Simulation summary

DFT-r2SCAN run on H at the [1-100](11-21) STGB in hcp Ru (tilt axis [1-100], boundary plane (11-21)), Γ = 1/0.84 atoms/nm² (remark: not checked against measurements; the host has moments that may be an artifact) finished: free-surface segregation energy from an interstitial site in bulk Ru (negative if bound) (solute at its most stable site on either fracture surface) = -0.99 eV
DFT-r2SCAN run on C segregated to the coincidence interface between Ru(0001) and Ta-terminated TaN(0001) in the WC structure, A = 1.01 nm² per solute, coincidence lattice of 16:13 surface meshes, azimuthal rotation 13.9°, TaN strained by 2.2% and 2.2% (remark: not checked against measurements; an idealized interface, with no sites tried inside the TaN; the host has moments that may be an artifact; the conductor would break within itself first) finished: free-surface segregation energy from an interstitial site in bulk Ru (negative if bound) (solute on the TaN fracture surface) = -2.50 eV
DFT-r2SCAN run on C segregant at the Ti-terminated Ru(0001)/TiN(111) coincidence interface, A = 1.01 nm² per solute, coincidence lattice of 16:13 surface meshes, azimuthal rotation 13.9°, TiN strained by 0.3% and 0.3% (remark: not checked against measurements; an idealized interface, with no sites tried inside the TiN; the conductor would break within itself first) finished: free-surface segregation energy from an interstitial site in bulk Ru (negative if bound) (solute on the TiN fracture surface) = -1.70 eV
DFT-r2SCAN run on oxygen at the coincidence interface joining Ru(0001) to β-Si3N4(0001), A = 1.58 nm² per solute, coincidence lattice of 25:3 surface meshes, azimuthal rotation 30°, Si3N4 strained by 2.6% and 2.6% (remark: not checked against measurements; an idealized interface, with no sites tried inside the Si3N4) finished: free-surface segregation energy from an interstitial site in bulk Ru (negative if bound) (solute on the Ru fracture surface) = -4.29 eV
DFT-r2SCAN run on C at the coincidence interface of Ru(0001) with bcc Ta(110), one solute atom per 0.76 nm², matched at 6:5 surface cells, rotated by 19.5°, Ta strained by 0.2% and -1.8% (remark: not checked against measurements; an idealized interface, with no sites tried inside the Ta; the conductor would break within itself first) finished: free-surface segregation energy from an interstitial site in bulk Ru (negative if bound) (solute on the Ta fracture surface) = -2.96 eV